Computed values

crystal	symmetry	functional	remark	net magnetization [Bohr magnetons per atom]
Zn7MnV16O48	C2/m	r2SCAN	the magnetic order is undecided	0.07
monoclinic In12Ga11Si2P23	Pm, monoclinic	r2SCAN	-	0.00